DFT results

Crystal & Symmetry & System & Theory & Result \\
\hline
Cu$_{3}$TiTe$_{3}$I & R3m, No. 160 & temperature: 300, bands: hse06, carriers: electrons, doping: 19 & perturbation theory (r²SCAN) & AMSET input high-frequency relative permittivity 8.5 \\
ScTiN$_{2}$ & R$\bar{3}$m, No. 166 & spin-orbit: if heavy & linear response in r²SCAN & electron-phonon coupling constant 0.45 \\
MgAl2Ti3O10 & Cm & (010) surface & r2SCAN & surface energy γ 1.10 J/m² \\
Ga$_{12}$O$_{17}$(OH) & Cm, No. 8 & - & r2SCAN & formation energy per atom -1.96 eV/atom \\
CsCl-type CaTe & - & - & r²SCAN+rVV10 & total magnetic moment per atom 0.00 Bohr magnetons per atom \\
TlBiO$_{2}$ & I$\bar{4}$, No. 82 & - & r2SCAN & formation energy per atom -1.07 eV/atom \\
CaSi(BO$_{3}$)$_{2}$ & R$\bar{3}$, No. 148 & - & GW (G0W0 from r²SCAN) & theoretical E$_{gap}$ 9.44 eV \\
K$_{6}$Ta$_{3}$Nb$_{3}$O$_{12}$(BO$_{3}$)$_{4}$ & Pmc2$_{1}$, No. 26 & - & HSE06 & theoretical E$_{gap}$ 3.78 eV \\